Calculated properties

1. 2H-tungsten(IV) sulfide [P63/mmc], K_i defect, in the growth that favours it most: r²SCAN+rVV10 with HSE06 band edges defect formation energy at mid-gap 2.50 eV
2. YBiIrO6 [P-31c], 193Ir Mössbauer spectrum: DFT-r2SCAN nuclear quadrupole splitting of Ir 0.61 mm/s, main component V_zz of the EFG tensor at Ir 3.96 ×10²¹ V/m², EFG asymmetry parameter η at the Ir site 0.00
3. beta-Si3N4 [P63/m], C on N's site next to O on N's site: DFT-r2SCAN (remark: C_N–O_N(-1) is lower with its parts further apart) metastable (0/-1) level relative to the valence band maximum 4.16 eV
4. ScPSe2S2 [P-1]: r²SCAN+rVV10 and r²SCAN polaron effective mass m_p* (holes) 1.6 m_0
5. cubic germanium telluride (100)/silica (001) (I-42d) heterojunction: r²SCAN+rVV10 with HSE06 band edges valence band lineup (GeTe measured from SiO2) 5.55 eV, conduction band lineup (GeTe measured from SiO2) -2.02 eV
6. ordered SrIn0.5Ga0.5 [P21/m]: DFT-r2SCAN main component V_zz of the EFG tensor at In 11.9 ×10²¹ V/m², EFG asymmetry parameter η at the In site 0.46, In quadrupolar coupling magnitude 222 MHz, frequency of the uppermost In NQR line 36.3 MHz, main component V_zz of the EFG tensor at Ga 7.06 ×10²¹ V/m², EFG asymmetry parameter η at the Ga site 0.18
7. ε-oxovanadium(V) phosphate [Cc]: DFT-r2SCAN r.m.s. amplitude of vibration of vanadium parallel to the a axis at 298 K 0.070 Å, rms displacement of V along the b axis at 298 K 0.078 Å, u_rms of V along c at 298 K 0.072 Å, r.m.s. amplitude of vibration of phosphorus parallel to the a axis at 298 K 0.066 Å, rms displacement of P along the b axis at 298 K 0.069 Å, u_rms of P along c at 298 K 0.067 Å
8. CaCu2O4 [I41/a]: GW (G₀W₀@r²SCAN) calculated E_g (direct) 1.77 eV, Z_VBM 0.65, quasi-particle pole strength at the conduction band bottom 0.67, calculated energy gap including spin-orbit interaction 1.74 eV, calculated smallest direct gap including spin–orbit coupling (SOC) 1.77 eV
9. ordered SnTe0.2Se0.8 [C2/m], electrons: HSE06 with spin–orbit coupling maximum S²σ/τ at 900 K 81 ×10¹⁰ W/(m K² s)
10. LaMgAuSi2 [I-4m2]: DFT-r2SCAN EFG asymmetry parameter η at the Si site 0.44
11. KMnInI4 [P21/m]: r²SCAN with spin–orbit coupling μ_orb of Mn (spins ∥ b) 0.035 Bohr magnetons, orbital moment per Mn atom for M ∥ [1 0 0.57] 0.027 Bohr magnetons
12. lead(II) titanate [C2/c], Ni_Ti defect, site 4e at 0 0.7 0.25, in the growth that favours it most: r²SCAN with HSE06 band edges (remark: further charges may be stable) E_form at the VBM (q = +4) -0.96 eV, E_form at the VBM (q = +3) -0.55 eV, E_form at the VBM (q = +2) -0.19 eV, E_form at the VBM (q = +1) 0.54 eV